Simulation summary

optB88-vdW gives HfTi3O8 in Cmmm (+3% biaxial strain in the (100) plane, other dimensions held) a harmonic mean of the directional hole effective masses of 2.551 m_0.

LDA predicts that RbScF4 in P4/mbm (remark: doubtful) has a harmonic mean of the directional hole effective masses of 1.438 m_0.

LDA predicts that cubic Ta2LiCsO6 in Fm-3m, #225 (remark: doubtful) has a harmonic mean of the directional hole effective masses of 1.512 m_0.

PBE predicts that rhombohedral SnGeO3 in R32, #155 has a harmonic mean of the directional hole effective masses of 0.528 m_0, a VRH shear modulus G of 30.32 GPa, an aggregate Young's modulus Y (VRH) of 84.63 GPa, an elastic stiffness c11 of 205.5 GPa and an elastic stiffness c12 of 121.2 GPa.